Crystal, Symmetry, Theory, Remark, Mixing enthalpy with respect to Cmmm Pb4Se3Te and Cmmm Pb4S3Te [meV/atom]
orthorhombic Pb4Se2STe, #65, revM06, doubtful: the cell and its end members may not have kept one structure, -7.728
orthorhombic Pb4SeS2Te, #65, r2SCAN, doubtful: the cell and its end members may not have kept one structure, 19.09